Within DD-r2SCANH with spin-orbit coupling, CuSr₄SbTe₃ [P6₃/mmc] is found to have a calculated electronic band gap of 1.27 eV.
Within r2SCAN+rVV10, PtLa₄Se₃ [Cmmm] is found to have a calculated electronic band gap of 0.00 eV.
Within DFT-HSE06, Th₃SrCN₃ [R3m] is found to have a calculated electronic band gap of 0.00 eV.
SiO₅S [P2₁2₁2₁] was studied in DFT-HSE06, where its calculated electronic band gap equals 6.40 eV.
Within r2SCAN0, K₃Na₃B₂O₆ [R3̄c] is found to have a calculated electronic band gap of 4.94 eV.
Na12Mg2In8Ge2Se5S19 [Pm] was studied in DFT-HSE06, where its calculated electronic band gap equals 0.82 eV.
Within B3LYP, Sn₁₇Ca₁₅O₄₈ [R3] is found to have a calculated electronic band gap of 3.06 eV.
Cs₂Br [P4₂/mnm] was studied in DFT-r2SCAN, where its calculated electronic band gap equals 0.00 eV.